Simulation summary

We ran DFT (PBEsol) on the band of the O-C stretch of CH3 bonded to O (mixed with the Si-O stretch of O bonded to C and Si; the higher in wavenumber of 2 such; one mode per cell) at the reacting site after the step O-H* + SiPh(OMe)3 → O-SiPh(OMe)2* + MeOH on a-SiO2 terminated by OH at an areal density of 4.1 nm⁻² (simulation cell of 1.5 nm²) (remark: not checked against measurements; one small patch, and a learned potential made the glass; the product may have lower forms) and found that its IR intensity per cell from the dynamic dipole normal to the surface is 26 km/mol.